LDA run on Si4CSn3 (Pm), at 1 GPa (remark: doubtful: the k-mesh, or the interpolation on it, may be too coarse) finished: average DOS within approximately ±0.2 eV of the Fermi level = 0.212 states/eV per atom
PBEsol run on HfSnSe₄, nanosheet, in the unit cell of HfSnS₄ finished: average DOS within approximately ±0.2 eV of the Fermi level = 0.202 states/eV per atom
PBEsol run on ScZrTaV (Pmm2) finished: average DOS within approximately ±0.2 eV of the Fermi level = 1.053 states/eV per atom, mean Fermi speed = 3.169 10⁵ m/s
PBEsol run on TiTaRu₂ (P4/mmm), +2% biaxial strain in (110), no Poisson relaxation finished: average DOS within approximately ±0.2 eV of the Fermi level = 0.826 states/eV per atom, mean Fermi speed = 3.415 10⁵ m/s, strain-induced change in total energy = 17.68 meV per atom, direction-averaged in-plane stress σip (positive for tension) = 10.01 GPa
RPBE run on WMo₂ReS₈, nanosheet, isotropic in-plane strain of +2.4% finished: average DOS within approximately ±0.2 eV of the Fermi level = 0.294 states/eV per atom
r²SCAN run on MoReS₃Se (P3m1) finished: average DOS within approximately ±0.2 eV of the Fermi level = 0.371 states/eV per atom, spin polarization around the Fermi energy = 57.49 %, max. atomic spin moment ms = 0.624 Bohr magnetons
RPBE run on AuGaSi (F4̄3m) finished: average DOS within approximately ±0.2 eV of the Fermi level = 0.359 states/eV per atom, mean Fermi speed = 10.05 10⁵ m/s
PBEsol run on Sn₃SiGe₄ (P4̄3m), +1.6% biaxial strain in (001), no Poisson relaxation finished: average DOS within approximately ±0.2 eV of the Fermi level = 0.056 states/eV per atom
PBE run on HfTa2Mo2C5 (C2/m), +4.5% shear strain between [100] and [010] finished: average DOS within approximately ±0.2 eV of the Fermi level = 0.315 states/eV per atom, strain-induced change in total energy = 17.27 meV per atom, τ = 11.01 GPa
LDA run on AuCu3-type YIn₃ (Pm3̄m) finished: average DOS within approximately ±0.2 eV of the Fermi level = 0.435 states/eV per atom, mean Fermi speed = 7.232 10⁵ m/s
PBEsol+D3(BJ) run on CaGa2Al2 (Imm2), on the lattice of SrGa2Al2 finished: average DOS within approximately ±0.2 eV of the Fermi level = 0.254 states/eV per atom
PBE run on Ca₂AgSn (Amm2) finished: average DOS within approximately ±0.2 eV of the Fermi level = 0.484 states/eV per atom
LDA run on 1T-platinum diselenide, +2.4% biaxial strain in (0001), no Poisson relaxation finished: average DOS within approximately ±0.2 eV of the Fermi level = 0.259 states/eV per atom
PBEsol run on A15 Ta₃Ge finished: average DOS within approximately ±0.2 eV of the Fermi level = 1.090 states/eV per atom
PBEsol run on CaPd₂Ge₂ (I4/mmm), biaxially strained by +3% in the (001) plane finished: average DOS within approximately ±0.2 eV of the Fermi level = 0.523 states/eV per atom, strain-induced change in total energy = 7.557 meV per atom, direction-averaged in-plane stress σip (positive for tension) = 2.301 GPa
RPBE run on Si₄C₃Ge (Pm) finished: average DOS within approximately ±0.2 eV of the Fermi level = 0.124 states/eV per atom
WC run on Ni₂In₃ (P3̄m1), biaxially strained by +1.5% in the (112̄0) plane finished: average DOS within approximately ±0.2 eV of the Fermi level = 0.330 states/eV per atom
PBEsol run on Cu3Au-type Pt₃Cd finished: average DOS within approximately ±0.2 eV of the Fermi level = 0.971 states/eV per atom
PBE run on Zr₆FeTe₂ (P6̄2m) finished: average DOS within approximately ±0.2 eV of the Fermi level = 0.830 states/eV per atom
RPBE run on GeSiC (Imm2), +2% biaxial strain in (001), no Poisson relaxation finished: average DOS within approximately ±0.2 eV of the Fermi level = 0.041 states/eV per atom
PBE+D3(BJ) run on Cu₂OSe (P4̄m2), shear strain of +6.75% between the [100] and [001] directions finished: average DOS within approximately ±0.2 eV of the Fermi level = 0.442 states/eV per atom, mean Fermi speed = 4.518 10⁵ m/s
PBE run on LiPbAs (P4₂/mmc) finished: average DOS within approximately ±0.2 eV of the Fermi level = 0.220 states/eV per atom, GH = 8.03 GPa, VRH Young's modulus = 22.27 GPa, C11 = 59.01 GPa, C12 = 21.60 GPa, C13 = 25.15 GPa
PBEsol run on Fe2CoPt5 (P4/mmm), on the lattice of Fe2CoNi5 (remark: doubtful) finished: average DOS within approximately ±0.2 eV of the Fermi level = 0.995 states/eV per atom
r²SCAN run on ScPt₃ (Pm3̄m), in the unit cell of GdPt₃ finished: average DOS within approximately ±0.2 eV of the Fermi level = 0.768 states/eV per atom, mean Fermi speed = 3.758 10⁵ m/s
PBE run on TaNb3CN3 (Pmm2), +1% uniaxial strain along [001] finished: average DOS within approximately ±0.2 eV of the Fermi level = 0.377 states/eV per atom, strain-induced change in total energy = 1.572 meV per atom, tension-positive uniaxial stress = 4.391 GPa
PBEsol run on MoGeC₂ (P3m1), uniaxially strained by +4.5% along [0001] finished: average DOS within approximately ±0.2 eV of the Fermi level = 0.426 states/eV per atom, strain-induced change in total energy = 25.33 meV per atom, tension-positive uniaxial stress = 14.80 GPa
LDA run on Zr₂CN (P4/mmm), biaxially strained by +3% in the (100) plane finished: average DOS within approximately ±0.2 eV of the Fermi level = 0.264 states/eV per atom, mean Fermi speed = 7.734 10⁵ m/s, strain-induced change in total energy = 35.84 meV per atom, direction-averaged in-plane stress σip (positive for tension) = 15.36 GPa
PBE run on Cr (Im-3m) (remark: doubtful) finished: average DOS within approximately ±0.2 eV of the Fermi level = 0.706 states/eV per atom, mean Fermi speed = 5.179 10⁵ m/s
LDA run on lanthanum monoxide (LaO) (Fm3̄m), in the unit cell of SmO finished: average DOS within approximately ±0.2 eV of the Fermi level = 0.450 states/eV per atom, mean Fermi speed = 7.563 10⁵ m/s
AM05 run on TaTi₃Si₃Ge (Pmm2), biaxially strained by -1.2% in the (001) plane finished: average DOS within approximately ±0.2 eV of the Fermi level = 0.574 states/eV per atom
PBE run on TiPt₃Si₃Ge (Pm) finished: average DOS within approximately ±0.2 eV of the Fermi level = 0.555 states/eV per atom
r²SCAN run on RuRh (R3̄m) finished: average DOS within approximately ±0.2 eV of the Fermi level = 0.969 states/eV per atom, mean Fermi speed = 6.427 10⁵ m/s